Within r2SCAN+D3(BJ)-ATM, orthorhombic Ag1 Nb1 Rb2 S4 in #70 is found to have a calculated minimum vertical band gap of 2.497 eV.

Within HSE12s+SOC, the (010) face of monoclinic Al2 Ga1 P2 Sb1 in #8 (t_film = 8.0 Å) is found to have a calculated minimum vertical band gap of 1.875 eV.